G0W0 with spin-orbit coupling predicts that YScSe3 in Cmcm, No. 63 has a calculated Eg of 1.30 eV.
r²SCAN predicts that Heusler Rh2MnSn has a bulk modulus B0 of 187 GPa.
HSE06 gives Ca3Al2O6 (tricalcium aluminate) in P21, No. 4 a calculated minimum vertical gap between the valence and conduction bands of 5.84 eV.
r²SCAN gives the (114) Nb3Be3Ga2 surface in Cmcm, No. 63 a specific surface energy of 2.46 J/m2.
r2SCAN+rVV10 gives the (010) La3ZnO surface in Imma, No. 74 a specific surface energy of 1.04 J/m2.
r²SCAN predicts that the (410) Pt2Ge3 surface in Pnma, No. 62 has a specific surface energy of 1.08 J/m2.
HSE06 gives schafarzikite-type zinc antimonite a calculated minimum vertical gap between the valence and conduction bands of 3.57 eV and a calculated E_gap with SO coupling of 3.54 eV.
r²SCAN gives a neutral vacancy on the Ru sublattice in RuGe4 in I4/mcm, No. 140 a change in total cell magnetization due to one vacancy of 0.00 μB.
r²SCAN predicts that Ba4IrO6 in R-3c has a net spin moment of 0.00 Bohr magnetons per atom.
HSE06 gives YTa3N6 in P21/m a calculated Eg of 0.97 eV.
HSE06 gives CsGaH3 in C2/m, No. 12 a calculated minimum vertical gap between the valence and conduction bands of 4.19 eV and a calculated E_gap with SO coupling of 4.10 eV.
r²SCAN gives Ba2CoSi2O7 in P-421m a bulk modulus B0 of 93 GPa.
r²SCAN predicts that Cu at infinite dilution in Ta2MoIr in Fm-3m, No. 225 has a Cu solution enthalpy of -0.06 eV, an E_sol(Cu) at the solubility limit of -0.06 eV, a Cu impurity relaxation volume Ω_rel of -5.2 Å3 and a change in heat of solution ΔH_sol on going from the elemental reference to saturation of 0.00 eV.
r2SCAN+rVV10 predicts that the (0001) Ho2CF2 surface in P-3m1, No. 164 (remark: 4f levels left out) has a valence band maximum below the vacuum level of 4.07 eV.
HSE06 (on a learned potential's structures, which DFT didn't relax again where its forces were small, with any size correction from that potential's own relaxations, and in HSE06's lattice) gives BaNiF4 (barium nickel fluoride) in Cmc21, No. 36 (remark: here with no correction for the supercell's size) a F vacancy migration barrier along the lowest-energy path (HSE06) of 0.289 eV.
r²SCAN gives the (301) surface of Cu8Ge in I4/mmm a r2SCAN-calculated fluorine adsorption energy ΔE_F of -0.369 eV.